{"compound": "orthorhombic Sn3Pt2Mn3Li", "space_group": "Imm2", "method": "DFT-r2SCAN", "maximum local moment m_max [Bohr magnetons]": 4.10, "μ0M [T]": 0.77, "abs((N_↑ − N_↓)/(N_↑ + N_↓)) at EF [%]": 3, "magnetic energy difference ΔE = E_other − EFM (lowest-energy other order) [meV per magnetic atom]": 70}
{"compound": "Mn5Co2GaC", "space_group": "I4mm", "method": "DFT-r2SCAN", "enthalpy of formation [eV per atom]": -0.16}
{"compound": "UNi", "space_group": "Fd-3m", "method": "DFT-r2SCAN", "density ρ [g cm⁻³]": 15.78, "atomisation energy per atom [eV per atom]": 5.35, "N(EF) [per eV per atom]": 0.68}
{"compound": "rhombohedral Lu3Tl2AsTe4", "space_group": "R-3m", "method": "r2SCAN+rVV10", "enthalpy of formation [eV per atom]": -1.25}
{"compound": "rhombohedral Si2ClF7", "space_group": "R3m", "method": "r2SCAN+D4", "density ρ [g cm⁻³]": 2.08, "signed distance to the hull of all other phases (positive above) [meV per atom]": 20}
{"compound": "orthorhombic Be2NiTaB2", "space_group": "Cmmm", "method": "DFT-r2SCAN", "theoretical E_gap [eV]": 0.00}
{"compound": "triclinic Au2Ni2Cu3O8", "space_group": "P-1", "method": "r2SCAN+U", "V/N [Å³/atom]": 13.1}
{"compound": "cubic Fe2CuO4", "space_group": "Fd-3m", "method": "r2SCAN+rVV10", "remark": "the magnetic order is undecided", "maximum local moment m_max [Bohr magnetons]": 3.82, "μ0M [T]": 0.16, "abs((N_↑ − N_↓)/(N_↑ + N_↓)) at EF [%]": 80, "magnetic energy difference ΔE = E_other − EFM (lowest-energy other order) [meV per magnetic atom]": -32, "experiment": "saturation magnetisation = 0.17 T (spinel, 293 K)"}
{"compound": "rhombohedral Ga2SrAs2", "space_group": "R-3m", "method": "DFT-PBE", "density ρ [g cm⁻³]": 4.96, "signed distance to the hull of all other phases (positive above) [meV per atom]": 8, "atomisation energy per atom [eV per atom]": 3.20, "N(EF) [per eV per atom]": 0.006, "experiment": "Ga2SrAs2 (monoclinic, P2/m): density = 5.175 g/cm³ (200 K, X-ray density)"}
{"compound": "monoclinic Ni3NaO6", "space_group": "C2/m", "method": "r2SCAN+rVV10", "G [GPa]": 46, "Young's modulus E [GPa]": 116}
{"compound": "alpha-quartz GeO2", "space_group": "P3221", "method": "r2SCAN+rVV10", "magnetic moment per atom [μB/atom]": 0.00}
{"compound": "rhombohedral SnPbTe2", "space_group": "R-3m", "method": "DFT-HSE06", "theoretical E_gap [eV]": 0.66}
{"compound": "trigonal GeSi3As", "space_group": "P-3m1", "method": "r2SCAN+rVV10", "theoretical E_gap [eV]": 0.26}
{"compound": "orthorhombic Mn2CaF6", "space_group": "Immm", "method": "DFT-r2SCAN", "maximum local moment m_max [Bohr magnetons]": 4.37, "μ0M [T]": 0.00, "magnetic energy difference ΔE = E_other − EFM (lowest-energy other order) [meV per magnetic atom]": -11}
{"compound": "MgAgAs-type NiLuSb", "method": "DFT-r2SCAN", "density ρ [g cm⁻³]": 9.79, "signed distance to the hull of all other phases (positive above) [meV per atom]": -149, "atomisation energy per atom [eV per atom]": 4.80}
{"compound": "tetragonal Mg2BaAs2", "space_group": "I4/mmm", "system": "element: Ba", "method": "PET-MAD, harmonic (on a structure that the potential relaxed and DFT didn't)", "MLIP-predicted lowest ω_opt(Γ) (< 0 if imaginary) [cm^-1]": 50, "ML-potential frequency of the top Gamma-point phonon excluding the LO shift [cm^-1]": 311, "minimum phonon frequency over cell-doubling q-points with a machine-learned interatomic potential (negative values denote imaginary frequencies) [cm^-1]": 31, "imaginary soft-mode frequency from an ML potential (most negative value, 0 if none) [cm^-1]": 0, "highest phonon frequency from a machine-learned interatomic potential [cm^-1]": 361, "average phonon frequency from a machine-learning interatomic potential [cm^-1]": 167}
{"compound": "tetragonal NbScSrBaO6", "space_group": "P4_2/m", "method": "DFT-HSE06", "magnetic moment per atom [μB/atom]": 0.00}
{"compound": "tetragonal Eu2TeF2", "space_group": "I4/mmm", "method": "DFT-r2SCAN", "theoretical Eg (direct) [eV]": 0.55}
{"compound": "monoclinic InFeZnO4", "space_group": "P2/m", "method": "r2SCAN+U+rVV10", "theoretical E_gap [eV]": 2.15}
{"compound": "monoclinic Cr2CuKS4", "space_group": "C2", "method": "DFT-r2SCAN", "V/N [Å³/atom]": 17.9}
{"compound": "orthorhombic Bi3LiO4Br2", "space_group": "Amm2", "method": "r2SCAN+rVV10", "magnetic moment per atom [μB/atom]": 0.00}
{"compound": "Sr2NiMnO5", "space_group": "P4/mmm", "method": "DFT-r2SCAN", "V/N [Å³/atom]": 11.9}
{"compound": "tetragonal Zn3Cu3Pt4Pd2", "space_group": "P4/mmm", "system": "treated as non-magnetic", "method": "DFT-r2SCAN", "G [GPa]": 40, "Young's modulus E [GPa]": 113}
{"compound": "orthorhombic TiCs2S3", "space_group": "Cmcm", "system": "gap: HSE06, wavelength: 589, thickness: 500", "method": "an independent-particle absorption spectrum (r2SCAN+rVV10, shifted to HSE06's gap)", "theoretical offset of the absorption edge above Eg [eV]": 0.00, "polarization anisotropy of the absorption onset [eV]": 0.98, "absorption coefficient at 589 nm [per μm]": 0.00, "theoretical maximum solar cell efficiency for a film 500 nm thick [%]": 17.8, "refractive index at a wavelength of 589 nm": 2.56, "refractive-index anisotropy at 589 nm": 0.783}